Within transition-state theory on optB88-vdW//r2SCAN+rVV10, HfI4 adsorbed on a full inhibitor layer of ethanol (bound by EtOH → C2H5O* + ½ H2; 6.7 per nm²) on clean (110) facet of W (10 Pa gas pressure, 1.48 nm² cell) (remark: not checked against measurements; with estimated vibrations) is found to have a log10 of the equilibrium fractional coverage by the intact molecule at 250 °C, ignoring reactions of -7.7. Within r2SCAN, L12 TaIr₃ (remark: not checked against measurements) is found to have a Ta s-orbital share of the PDOS at EF of 2 %, a Ta p contribution to the projected density of states at the Fermi level of 1 %, a Ta-d fraction of the projected DOS at the Fermi energy of 10 %, an Ir s-orbital share of the PDOS at EF of 3 %, an Ir p contribution to the projected density of states at the Fermi level of 4 % and an Ir-d fraction of the projected DOS at the Fermi energy of 81 %. The reaction O-[C6H15Si]* + HfCp(NMe2)3 → O-Hf(C5H5)(NMe2)2* + [C6H15Si]NMe2 (HfCp(NMe2)3 = (cyclopentadienyl)tris(dimethylamido)hafnium) at a full inhibitor layer of butyl(dimethylamino)dimethylsilane (bound by SiMe2(nBu)(NMe2) + H* → SiC6H15* + C2H7N; 2.1 per nm²), less one molecule per cell, on amorphous SiO₂ film surface with an areal OH density of 4.1/nm² (supercell area of 1.45 nm²) was studied in optB88-vdW//r2SCAN+rVV10 (remark: not checked against measurements; one patch of a glass that a learned potential made; the slab has a lower form), where its ΔEr for forming the adsorbed products from the non-interacting reactants equals -0.31 eV. an intermediate of the gas-phase ligand exchange Ir(acac)(CO)2 + Si2H6 → IrH(CO)2 + CH3C(O)CHC(CH3)OSiH2SiH3 (singlet, whose only reacting bonds are the old Ir-O and the new Ir-H; acac: acetylacetonate) was studied in PW6B95-D3(BJ)//ωB97X-D3(BJ) (remark: not checked against measurements), where its relative enthalpy at 298 K (vs. separated reactants) equals -30.5 kJ/mol. Within DD-RSH-CAM, aluminum in an interstitial position (Alᵢ) in beta-Si₃N₄ (remark: a lower state may be missing; the guest may have taken a host atom's site; this method missed its lab check on levels) is found to have a luminescence band width at 300 K for capture of a hole by the defect with charge 0 of 0.65 eV. Within r2SCAN+rVV10, zinc blende AlN with Dy on 4.17% of the cation sites (stress-free, one quasi-random Al46Dy2N48 cell) (remark: not checked against measurements) is found to have an a-axis length of 4.402 Å. An N atom (bonded to 2 C and Sn; one of 2 alike) of intact adsorbed Sn(NMe2)4 on am-HfO₂ with a surface OH concentration of 6.7 per nm² (θ = 0.84 nm⁻²) was studied in PBEsol ΔSCF on r2SCAN+rVV10 geometries (remark: not checked against measurements; one small patch, and a learned potential made the glass; at best metastable, as a reacted form is lower; a bond of the surface opens), where its ΔBE(N 1s) relative to N bound to 2 C and Sn in TDMASn vapor equals -0.90 eV. Sc on W's site in 2H-WSe2 [P63/mmc] was studied in r2SCAN+rVV10 with HSE06 band edges (remark: this method missed its lab check), where its max. stable charge state q equals 0.00 e. Si–C bond cleavage by aqueous F⁻ in the low-k organosilicate cluster model SiF₃-CH₃ (plus 3 explicit H2O, etchant conc. 1 M, proceeding associatively on a path other than the lowest found) was studied in ωB97M-V/SMD//B3LYP-D4 (remark: this method missed its lab check; rough, as a constrained structure stands in for a saddle), where its largest free energy barrier at 25 °C measured from the reactants or any preceding minimum equals 127.9 kJ/mol. RuF5 adsorbed on Al-terminated RuAl(100) was studied in rev-vdW-DF2 (remark: this method missed its lab check on binding energies), where its free energy of adsorption with harmonic vibrational contributions at 200 °C and 10 Pa equals -7.45 eV, its free energy of adsorption with harmonic vibrational contributions at 300 °C and 10 Pa equals -7.16 eV and its free energy of adsorption with harmonic vibrational contributions at 400 °C and 10 Pa equals -6.87 eV. Within PBEsol on r2SCAN geometries, one impact of a neutral 36 eV Ar atom on C(0001) (graphite) (incident along the normal, aimed at a point 0.1 Å from the highest C atom, on a line that passes 0.10 Å from C at the top and 1.36 Å from C at the top, slab at 0 K, at the moment of the greatest force on the projectile) (remark: not checked against measurements; one trajectory, not a mean) is found to have a potential energy relative to the slab at rest and the projectile at infinity of 17.23 eV. Within r2SCAN ΔSCF on r2SCAN+rVV10 geometries, a surface Ti atom (bonded to H and 8 Si; level with the adsorbate-free surface's top heavy atom) beside adsorbed atomic H on clean C54-TiSi₂(001) (θ = 0.64 nm⁻²) (remark: its lab check passed, but had no case like this; the thin slab distorts; the surface is metastable, as it has a lower form) is found to have a Ti 2p3/2 BE shift from the substrate signal of 0.51 eV, an initial-state Ti 2p3/2 chemical shift referenced to the substrate signal of 0.81 eV and a Ti 2p3/2 final-state shift vs. the substrate line of -0.30 eV. Within a collision-limit estimate on r2SCAN-D4//PBE0-D3(BJ), the gas-phase reaction [GaMe2F]2 → 2 GaMe2F (remark: not checked against measurements) is found to have an upper limit of log10 k∞ (k∞ in s⁻¹) at 200 °C of 1.5, an upper limit of log10 k∞ (k∞ in s⁻¹) at 300 °C of 4.6 and an upper limit of log10 k∞ (k∞ in s⁻¹) at 400 °C of 6.8. Within rev-vdW-DF2, CH2NC(CH3)NC adsorbed on Ru(0001) is found to have a shortest interfacial C–Ru bond, adsorbate C to surface Ru of 2.00 Å, a shortest interfacial N–Ru bond, adsorbate N to surface Ru of 2.03 Å, a longest C–N bond in the adsorbed species of 1.43 Å and a d(C–C) in the adsorbate of 1.49 Å. Within LC-ωPBE-D3(BJ)/SMD//B3LYP-D4, the aqueous scission of the tin–oxygen bond in Sn(OH)₃-OSn(OH)₃ (a molecular model for SnO₂) by HF in the presence of H₃O⁺ (reactants plus 3 explicit H2O, preformed etchant complex conc. 1 M, incoming group attaches to the metal first) (remark: this method missed its lab check; includes the metal's uptake of water; the metal may hold too few waters; forms with a further bridge, which can be much lower, were left out) is found to have a ΔG of the reactant complex vs. separated reactants (25 °C) of -91.1 kJ/mol, a G(TS1) − G(separated reactants) for Sn–F formation at 25 °C of -68.3 kJ/mol, a relative free energy of the pre-cleavage intermediate carrying a new non-aqua ligand on the metal (25 °C, sum of isolated reactants set to zero) of -137.2 kJ/mol, a ΔG_TS2 relative to the free reactants (Sn-O breaking, T = 25 °C) of -92.0 kJ/mol and a relative Gibbs energy of the post-reaction complex (25 °C, separated reactants as zero) of -106.3 kJ/mol. Within r2SCAN+rVV10, the reaction Si-N + HCl → Si-Cl + H-N of one molecule with one Si-N bond in H-containing amorphous SiOCN (11 at.% H, simulated as Si₄₀O₄₀N₁₈C₁₀H₁₄) (for one 1.72 Å bond between the attacked Si (bound to 1 O, 3 N) and the leaving N (bound to 1 H, 2 Si, at 116° and 116° to the bond), selected for a low-energy transition state) (remark: the glass is a bond-switching model; the highest of 2 saddles; the attacked bond doesn't fully break) is found to have a ZPE(TS) − ZPE(free gas) − ZPE(empty glass) of 0.03 eV.